amorphous Si18.5Na8.5P7.8Ba2.2O63; r2SCAN with HSE06's shift (remark: a learned potential made the glass); calculated Tauc band gap 6.68 eV; n(633 nm) 1.497
amorphous Al21.8Zr15.2O63; r2SCAN (remark: a learned potential made the glass); static relative permittivity 15.2
amorphous Al61Mg23B16 oxynitride with 47% N; r2SCAN+rVV10 (remark: a learned potential made the glass); mean bond length 1.854 angstrom; formation energy E_f -2.14 eV atom⁻¹
amorphous Ti88Zr12 oxide; r2SCAN with HSE06's shift (remark: a learned potential made the glass); calculated Tauc band gap 4.08 eV; n(633 nm) 2.387
amorphous Si50P25Ti25 oxide; r2SCAN with HSE06's shift (remark: a learned potential made the glass); calculated Tauc band gap 4.61 eV; n(633 nm) 1.652
amorphous As31Ge6Si6Se57; r2SCAN with HSE06's shift (remark: a learned potential made the glass); n(1550 nm) 2.668
amorphous Hf44Zr11Te45 oxide; r2SCAN+rVV10 (remark: a learned potential made the glass); material density 6.831 g cm⁻³; E 73.3 GPa; average cation CN 5.28; mean bond length 2.059 angstrom; formation energy E_f -2.52 eV atom⁻¹
amorphous La18.2Ti18.2O63.6; r2SCAN with HSE06's shift (remark: a learned potential made the glass); calculated Tauc band gap 4.60 eV; n(633 nm) 2.149